| crystal | system | method | remark | thickness below which it is more stable than the wurtzite (P63mc) phase (at that phase's density) [nm] |
|---|---|---|---|---|
| free film of layered hexagonal (P63/mmc) GaN | clean surfaces, from bulk and surface energies only | PBEsol on r2SCAN+rVV10 geometries | the same calculation in r2SCAN+rVV10 missed its lab check; rough under about 2 nm | 0.83 |